Calculated properties

Sc3Cu4 (I4/mmm, No. 139) / HSE06 hybrid DFT / volume per atom 16.7 Å3/atom
Pb2HgS2Br2 (C2/m) / rev-vdW-DF2 / crystallographic density Dx 6.583 g/cm³ / average nearest-neighbor distance ⟨dNN⟩ 2.764 Å / cell parameter a 14.16 Å / lattice parameter b 4.256 Å / lattice parameter c 8.686 Å / β (conventional cell) 126.1 °
ScBiO4 (Cmmm, No. 65), (010) biaxial strain, ε∥ = +1%, ε⊥ = 0 / vdW-DF3-opt1 / strain energy per atom 3.254 meV/atom / ⟨σ∥⟩ (tension positive) 4.205 GPa
Na2HgSnCl6 (R3) / PET-OMat-S (machine-learned potential) / Voigt–Reuss–Hill shear modulus 5.85 GPa / E_VRH 16.24 GPa / stiffness matrix element C11 32.43 GPa / stiffness matrix element C12 20.37 GPa / stiffness matrix element C13 19.88 GPa / stiffness matrix element C33 33.86 GPa
In4CuO7 (C2/m, No. 12) / r2SCAN meta-GGA / cell parameter a 11.71 Å / lattice parameter b 3.686 Å / lattice parameter c 9.279 Å / crystallographic density Dx 6.460 g/cm³ / average nearest-neighbor distance ⟨dNN⟩ 2.023 Å / β (conventional cell) 125.5 °
Zn6NPBi2 (Fm-3m, No. 225) / r2SCAN meta-GGA / crystallographic density Dx 7.787 g/cm³ / average nearest-neighbor distance ⟨dNN⟩ 2.327 Å / cell parameter a 9.002 Å / average distance from the P site to its 6 nearest neighbors 2.436 Å
LiPbCoH6 (P3m1, No. 156) / r2SCAN meta-GGA / volume per atom 9.7 Å3/atom
Fe3Ir2PdNi6 (Pmm2, No. 25) / N12 / calculated band-gap energy 0.00 eV
LiZn2ScO4 (I-42m, No. 121) / rigid-ion Morse (force field) / volume per atom 12.2 Å3/atom
Ta2WFe (P4/mmm, No. 123), (110)-layered antiferromagnetic order / HSE06 hybrid DFT (remark: doubtful: it includes the strain energy of another functional's geometry) / energy relative to the ferromagnetically initialized state 297.6 meV per Fe atom
Pb3Si5C6Ge2 (P3m1, No. 156) / HSE06 hybrid DFT (remark: doubtful: it includes the strain energy of another functional's geometry) / ΔHf 0.60 eV atom⁻¹
SrAu2Sn2 (P4/nmm) / HSE06 hybrid DFT / calculated band-gap energy 0.00 eV
C7H7IN2O (P-1), at 2 GPa / PET-OMat-S+D3(BJ) (machine-learned potential) / volume per atom 10.0 Å3/atom
Ga2AlAs3 (F222, No. 22) / PET-OMat-S (machine-learned potential) (remark: without LO-TO splitting) / highest phonon wavenumber at q = 0 (without LO–TO splitting) 259 cm-1
C18H12P4 (P-1) / r²SCAN+D3(BJ) / calculated band-gap energy 0.91 eV
KB3S5 (P1, No. 1) / DFT (PBEsol) / ΔHf -0.65 eV atom⁻¹